Computed values

Formula  Symmetry  System  observed  Method  Remark  Result
monoclinic tantalum tungsten molybdenum selenide TaWMo2Se8  Cm  +0.75% [010] uniaxial strain  -  r2SCAN+rVV10  -  theoretical energy gap 0.0 eV
monoclinic sodium antimonide NaSb  P2_1/c  -  formation enthalpy = -15.8 kcal/mol (monoclinic, 298 K)  MS2  doubtful: it includes the strain energy of another functional's geometry  formation energy from the elements -0.3 eV/atom
K2PbSnIBr5  Pmmm  -  -  MACE-MPA-0 (machine-learned potential)  -  formation energy from the elements -1.3 eV/atom
orthorhombic cesium cobalt titanium fluoride CsCoTiF7  Cmcm  -  -  DFT-r2SCAN  -  magnetic moment 0.3 Bohr magnetons per atom
orthorhombic InGaAsN  Pmm2  -  -  DFT-PBEsol  -  bulk elastic modulus 91 GPa
orthorhombic CaCdZn intermetallic  Ima2  biaxial ε∥ = +3%, (001) plane  -  DFT-PBE  -  largest Cd–ligand distance in the first coordination shell 3.535 Å; strain component in the direction normal to (001) -2.662 %
BiAs3Se2Te4  -  freestanding sheet  -  DFT-HSE06  -  electron affinity χ 4.4 eV
cubic Cu3Ni intermetallic  Pm-3m  -  -  PW91  -  average DOS within approximately ±0.2 eV of the Fermi level 0.520 states/eV per atom; average Fermi velocity 4.923 10⁵ m/s